First-principles data

compound & space group & system & method & ΔE$_{ads}$ of undissociated N$_2$ at the r²SCAN level [eV] \\
\hline
Mo$_{12}$NiSi$_3$(001) slab & Pmmm, orthorhombic & - & r²SCAN & -1.70 \\
Si$_3$Y(101) slab & I4/mmm, tetragonal & - & r²SCAN & -0.25 \\
CaCu$_4$Ga$_2$(310) slab & P4$_2$/mnm, tetragonal & - & r²SCAN & -0.37 \\
PRuTm(11$\bar{2}$1) slab & P$\bar{6}$2m, hexagonal & - & r²SCAN & -1.03 \\
Sc4TaN5 & I4/m & (001) surface & r²SCAN & -0.39 \\
Y3Ge5 & Fdd2 & (031) surface & r²SCAN & -0.56 \\
hcp Y(0001) slab & - & - & r²SCAN & -2.85 \\
Fe4Pt & I4/m & (100) surface & r²SCAN & -0.53 \\
TeZr$_3$(110) slab & I$\bar{4}$, tetragonal & - & r²SCAN & -3.28 \\
InOPr$_3$(100) slab & Pm$\bar{3}$m, cubic & - & r²SCAN & -2.20 \\
La$_3$Zn$_{11}$(123) slab & Immm, orthorhombic & - & r²SCAN & -0.81 \\
La$_3$MgO(100) slab & Pm$\bar{3}$m, cubic & - & r²SCAN & -3.29 \\
AgCa$_2$Pd$_2$(001) slab & Immm, orthorhombic & - & r²SCAN & -0.27 \\
B2 YIr & Pm-3m & (110) surface & r²SCAN & -0.56 \\
GaMo$_2$(01$\bar{1}$1) slab & P$\bar{3}$m1, trigonal & - & r²SCAN & -0.94 \\
Li$_2$Y$_2$Zn$_{15}$(0001) slab & R$\bar{3}$m, rhombohedral & - & r²SCAN & -0.46 \\
CHf$_2$N(10$\bar{1}$4) slab & R$\bar{3}$m, rhombohedral & - & r²SCAN & -0.38 \\
Ge$_3$Y(131) slab & Cmcm, orthorhombic & - & r²SCAN & -0.42 \\
Ca3Zn3Ga2 & Cmcm & (010) surface & r²SCAN & -0.47 \\
HoPt$_7$(111) slab & Fm$\bar{3}$m, cubic & - & r²SCAN & -0.36 \\
BaPt$_5$(10$\bar{1}$0) slab & P6/mmm, hexagonal & - & r²SCAN & -0.99 \\
CrB-type GeY(111) slab & - & - & r²SCAN & -0.41 \\
CuIn$_4$Na(112) slab & Cmcm, orthorhombic & - & r²SCAN & -0.14 \\
CrB-type ScSi & Cmcm & (010) surface & r²SCAN & -0.52 \\